Computed values

* Ga2RhV5 in P-4m2: MACE-MPA-0 (machine-learned potential) formation energy per atom -0.29 eV atom⁻¹
* Cr4C5 in I4/m: DFT (PBEsol) formation energy per atom 0.40 eV atom⁻¹
* N4RuTa3 in P-3m1: DFT (r2SCAN) formation energy per atom -0.76 eV atom⁻¹
* Al4Co3Pt in R3: TM (remark: doubtful: it includes the strain energy of another functional's geometry) formation energy per atom -0.55 eV atom⁻¹
* Mo3S2Se6Sn in P3m1: r2SCAN+D3(BJ) formation energy per atom -0.57 eV atom⁻¹
* Al2As5B2In in Cm: DFT (PBEsol) formation energy per atom -0.05 eV atom⁻¹
* Po2Rb3SeTaTe in Cm: DFT (PBEsol) formation energy per atom -0.70 eV atom⁻¹
* BaO6SbScSr in F-43m: DFT (PBEsol) formation energy per atom -2.77 eV atom⁻¹
* BaCaMg in I4mm: DFT (r2SCAN) formation energy per atom -0.03 eV atom⁻¹
* V2GaC in R3m: DFT (r2SCAN) formation energy per atom -0.60 eV atom⁻¹
* AlAuS2 in P3m1: RPA@r2SCAN formation energy per atom -0.79 eV atom⁻¹
* AlCuPt2 in P4mm: DFT (r2SCAN) formation energy per atom -0.50 eV atom⁻¹